Compound	Space group	Method	Result
Ti2V11	R-3m	DFT (r2SCAN)	nearest-neighbour spacing d(V–V) 2.33 Å; dNN(Ti–V) 2.85 Å
Nd2Co7B3	P6/mmm	DFT (r2SCAN)	dNN(Co–B) 2.07 Å; nearest-neighbour spacing d(Co–Co) 2.45 Å; dNN(Nd–Co) 2.91 Å
Ba2Pt4SnSb3	P-4m2	DFT (r2SCAN)	dNN(Pt–Sb) 2.71 Å; dNN(Pt–Sn) 2.71 Å; dNN(Ba–Pt) 3.54 Å
Pt6Ga8Ge (platinum gallium germanide)	R-3, #148	DFT (r2SCAN)	dNN(Pt–Ga) 2.51 Å; dNN(Pt–Ge) 2.60 Å
Ca-Hf-Ti-Pt compound CaHfTiPt2	I-4m2, #119	DFT (r2SCAN)	dNN(Hf–Pt) 2.62 Å; dNN(Ti–Pt) 2.62 Å; dNN(Ca–Pt) 3.42 Å
C19H11Cl2CuN3OS2	P-1	r2SCAN+rVV10	dNN(C–H) 1.08 Å; dNN(C–N) 1.33 Å; dNN(C–O) 1.36 Å; nearest-neighbour spacing d(C–C) 1.37 Å; dNN(C–S) 1.71 Å; dNN(Cu–N) 1.96 Å
Tl2SrMnCl6 (thallium strontium manganese chloride)	R-3, #148	r2SCAN+U+rVV10	dNN(Mn–Cl) 2.53 Å; dNN(Sr–Cl) 2.84 Å; dNN(Tl–Cl) 3.19 Å
Ni-Pd compound Ni7Pd3	C2/m, #12	DFT (r2SCAN)	dNN(Ni–Pd) 2.52 Å; nearest-neighbour spacing d(Ni–Ni) 2.53 Å